Computed values

When a free-standing 1.1 nm thick (111) film of osmium silicide (OsSi) in #221 (13-layer slab, Si-terminated on both sides) is calculated with r²SCAN, the g(EF), electronic density of states per atom at the Fermi level is 0.247 states/(eV atom).